First-principles data

## TiSn₄S₅Se₅, 2D sheet
LDA results
conduction band minimum below the vacuum level: 5.9 eV

## Bi₅Sb₇, (010)-cut slab, about 13 Å thick ({11-20} on the underlying hexagonal axes), with As for the outermost Sb
r2SCAN results
conduction band minimum below the vacuum level: 4.3 eV

## ordered Li₃As₀.₅Sb₀.₅ [No. 187], (11-20) surface plane, 4.5 Å film
HSE06 results
conduction band minimum below the vacuum level: 2.2 eV

## Sr₂V₂O₇, (110)-cut slab, about 12 Å thick (on the ordered crystal's own axes), with S for the outermost O
PBEsol results
conduction band minimum below the vacuum level: 4.0 eV

## Hf₂TiS₂Se₄, 2D sheet
r2SCAN results
conduction band minimum below the vacuum level: 5.4 eV

## ordered Cd₀.₇₅Hg₀.₂₅Se₀.₂₅Te₀.₇₅ [No. 8], (010) surface plane, 11.3 Å film
HISS results
conduction band minimum below the vacuum level: 4.1 eV

## BiSbSeTe2 [Cm], sheet, 2 layers
r2SCAN+D3(BJ) results
remark: doubtful
conduction band minimum below the vacuum level: 4.4 eV

## ZnWO₄ [No. 14], (001) surface plane, 10.3 Å film
HISS results
conduction band minimum below the vacuum level: 4.7 eV

## YSc₂N₃ [No. 129], (100) surface plane, 9.8 Å film
r2SCAN+rVV10 results
conduction band minimum below the vacuum level: 2.4 eV

## K2CdCl4 [C2/m], (100) surface, 17.2 Å film
r2SCAN results
conduction band minimum below the vacuum level: 2.0 eV

## In2AlAs3 [Cmc21], (110) surface, 8.2 Å film
PBEsol results
conduction band minimum below the vacuum level: 3.9 eV

## Y₂Ge₃N₄O₃ [No. 113], (100) surface plane, 3.9 Å film
HSEsol results
conduction band minimum below the vacuum level: 2.4 eV